DFT results

V_Ga near the interface of Si₃N₄ on the polar faces of Al₀.₂₅Ga₀.₇₅N, depth 3.2 Å into Al₀.₂₅Ga₀.₇₅N from interface 1 (metal-face Al₀.₂₅Ga₀.₇₅N(0001)/Si₃N₄ interface), bonded to 4 N
functional: hybrid DFT (HSE06)
remark: one site in one model; this method missed its lab check
Fermi contact coupling of 14N at the atom carrying the most spin, charge state 0: 11.1 MHz